With r2SCAN meta-GGA, we obtain for LaHf2Ir2 (I4/mmm) a unscreened plasma energy of free electrons of 3.67 eV, a least unscreened plasma energy over polarisations of 3.12 eV, a lowest plasmon of 13.00 eV, a plasmonic quality −ε1/ε2 at 633 nm of 0.01, a sunlight absorbed by an opaque piece of 46 % and a daylight through a 10 nm film of 28 %.
Calculations on PdZnInGa (I4mm) with r2SCAN meta-GGA yield a unscreened plasma energy of free electrons of 7.11 eV, a lowest plasmon of 12.65 eV, a plasmonic quality −ε1/ε2 at 633 nm of 0.61, a sunlight absorbed by an opaque piece of 27 %, a daylight through a 10 nm film of 21 % and a width of hyperbolic range of 0.00 eV.